1. hexagonal vanadium monoxide (VO) in No. 194: HSEsol heat of formation -2.48 eV atom⁻¹ [lab value: VO (face-centred cubic, Fm-3m): formation enthalpy -431.8 kJ/mol (298 K)]